Simulation summary

Within RPBE//rev-vdW-DF2, the reaction Hacac* → acac* + H* on Si-terminated PtSi(011) (axes b < a < c) (Hacac: acetylacetone (enol), acac: acetylacetonate) (remark: not checked against measurements) is found to have a reaction energy (each species adsorbed separately) of -0.72 eV.
The reaction Ru(chd)(CO)3 → Ru(chd)(CO)2* + CO (Ru(chd)(CO)3 = tricarbonyl(1,3-cyclohexadiene)ruthenium) on SiOCH, modeled as methylated amorphous SiO₂ with 2.8 Si-CH₃ and 1.4 OH per nm² (A = 1.45 nm² per cell) was studied in ωB97M-V//r²SCAN+rVV10 (remark: not checked against measurements; one patch of a glass that a learned potential made; the slab may have a lower form), where its reaction energy (from the separated reactants to the adsorbed products) equals 0.36 eV, its reaction energy (from the separated reactants to the separated products) equals 0.68 eV and its desorption energy of the gaseous product equals 0.32 eV.
The reaction RuCp2 → C10H9Ru* + H* (by C-H scission; RuCp2 = bis(cyclopentadienyl)ruthenium) at a full inhibitor layer of bis(dimethylamino)dimethylsilane (bound by SiMe2(NMe2)2 → SiC6H17N2* + ½ H2; 1.9 per nm²), less one molecule per cell, on clean Ru(0001) (A = 1.57 nm² per cell) was studied in rev-vdW-DF2//r²SCAN+rVV10 (remark: not checked against measurements), where its reaction energy (from the separated reactants to the adsorbed products) equals -1.45 eV.
scission of surface-bound Si(CH₃)₃(OH) into surface-bound Si(CH₃)₂(OH) and CH₃ on Mo(110) was studied in rev-vdW-DF2 (remark: not checked against measurements), where its reaction energy (each species adsorbed separately) equals -0.97 eV.
Within RPBE//rev-vdW-DF2, the dissociation of adsorbed SiClCH₂CHCH₂ into adsorbed SiCH₂CHCH₂ and Cl on the Co/Si-terminated CoSi(100) surface (remark: not checked against measurements) is found to have a reaction energy (each species adsorbed separately) of 0.18 eV.
the dissociation step *CH₃C → *CH₃ + *C on the (100) facet of TiN terminated by both N and Ti was studied in RPBE//rev-vdW-DF2 (remark: not checked against measurements), where its reaction energy (each species adsorbed separately) equals 0.81 eV.
Within rev-vdW-DF2, the reaction RhO(MeCp)* → RhO* + (MeCp)* on Rh(211) (remark: this method puts whole depositions too far uphill) is found to have a reaction energy (each species adsorbed separately) of -0.54 eV.
Within optB88-vdW//rev-vdW-DF2, Ir–CH₂CHCH₂ bond cleavage in adsorbed Ir(CH₂CHCH₂), giving Ir* + CH₂CHCH₂*, on Ir(211) (remark: this method puts whole depositions too far uphill) is found to have a reaction energy (each species adsorbed separately) of -0.20 eV.
Within optB88-vdW//rev-vdW-DF2, the dissociation of adsorbed AlH(CH₃)₂ into adsorbed AlH(CH₃) and CH₃ on Cu-precovered, Al-terminated θ-CuAl₂(001) (21.9 Cu/nm²) (in-plane cell area 1.46 nm²) (remark: this method puts whole depositions too far uphill; the surface itself rearranges; the layer rearranges into a lower form than its reference; it may split as it lands; a bond is so stretched that an adsorbate may be little more than its pieces; an adsorbed state may be short-lived; the layer has a lower arrangement that the search missed; the layer is metastable) is found to have a reaction energy (each species adsorbed separately) of 0.83 eV.
Within RPBE//rev-vdW-DF2, bond scission in CH₂NH₂* yielding CH₂NH* + H* on Si-terminated TiSi(210) (axes chosen so that b < c < a) (remark: not checked against measurements) is found to have a reaction energy (each species adsorbed separately) of 0.21 eV.
Within r²SCAN+rVV10, the reaction I* + H* → HI(g) (recombinative desorption) at two top atoms that surface each other across a trough (Si-I and Si-H) on otherwise hydrogen-covered silicon (110) surface (A = 1.25 nm² per surface cell) (remark: not checked against measurements) is found to have a reaction energy (to the separated products) of 3.17 eV.
Within optB88-vdW//rev-vdW-DF2, CH₃N(CH₂)NH₂(a) → CH₃N(CH)NH₂(a) + H(a) on the W(110) facet (remark: not checked against measurements) is found to have a reaction energy (each species adsorbed separately) of -0.66 eV.